First-principles data

HISS predicts that IrPdSi2 [No. 26] has an electronic DOS in a window of about ±0.2 eV centered on the Fermi energy of 0.128 states/eV per atom.
rVV10 predicts that N3Cl [No. 36] (at 4 GPa) has an atomic volume of 14 Å³/atom.
mTASK gives In2Te5(I) a m_e* of 0.41 mₑ.
DFT (PBEsol) predicts that La3NbO7 [Cmcm] has a lowest zone-centre optic mode frequency (negative when imaginary) of -47.30 cm^-1, a mean clamped-ion dielectric constant of 5.153 and a zero-frequency electronic refractive index (directional average) of 2.270.
DFT (PBEsol) predicts that zincblende AlN (+2.4% shear strain between [001] and [110]) has a lowest zone-centre optic mode frequency (negative when imaginary) of 640.4 cm^-1.
DFT (r2SCAN) gives PdAl [Pm-3m] (on the lattice of PdCu) an average nearest-neighbor distance of 2.581 angstrom and an average nearest-neighbor distance at the 8-coordinate Al site of 2.581 angstrom.
DFT (r2SCAN) gives Zr2Ti2PbGa [I4mm] an electronic DOS in a window of about ±0.2 eV centered on the Fermi energy of 0.669 states/eV per atom, a spin polarization near E_F of 2.21 % and a maximum spin magnetic moment on a single atom of 0.918 Bohr magnetons.
PBEsol+D3(BJ) predicts that BaMgTeSe [No. 6] has an atomic volume of 28 Å³/atom.
hybrid DFT (HSE06) predicts that HfZrAuAg [No. 99] has an electronic DOS in a window of about ±0.2 eV centered on the Fermi energy of 0.430 states/eV per atom and an average electron speed at the Fermi level of 5.352 10⁵ m/s.
PBE0-1/3 predicts that AlB2P3 [No. 156] (at 12 GPa) (remark: doubtful: the step to a band edge, which was taken from another method's bands, may not hold here) has a calculated direct gap E_g,dir of 3.227 eV.
r2SCAN+D3(BJ) gives LaBiRuAlO6 [R3] (at 3 GPa) an atomic volume of 11 Å³/atom.
WC gives FeRuRhGe [No. 216] a net magnetic moment μ of 1.1 μB per atom.
DFT (PBEsol) gives Ba2AuAs [No. 225] an atomic volume of 30 Å³/atom.
DFT (r2SCAN) predicts that ordered Zr2Ge0.5Si0.5 [No. 97] (-4.5% biaxial strain in the (100) plane) (remark: without LO-TO splitting) has a maximum zone-center phonon frequency (no LO-TO splitting) of 352 cm^-1.
DFT (r2SCAN) predicts that ferroelectric LiNbO3 (-2% biaxial strain in the (0001) plane) has a perpendicular strain ε_⊥ along the (0001) normal of 1.202 %.
hybrid DFT (HSE06) gives Hf2V3Co [R-3m] (+1% uniaxial strain along [11-20]) (remark: without LO-TO splitting) a maximum zone-center phonon frequency (no LO-TO splitting) of 333 cm^-1.